When zinc-blende magnesium telluride ((111) in-plane biaxial strain of -2%) is calculated with PBEsol on HSE06 bands+SOC, the electron mobility at 300 K (mean over directions) is 434.9 cm²/(V s), the electron mobility at 300 K (in the strained plane, on average) is 419.3 cm²/(V s), the electron mobility at 300 K (normal to the strained plane) is 466.0 cm²/(V s), the hole mobility at 300 K (mean over directions) is 61.24 cm²/(V s), the hole mobility at 300 K (in the strained plane, on average) is 81.21 cm²/(V s) and the hole mobility at 300 K (normal to the strained plane) is 21.31 cm²/(V s).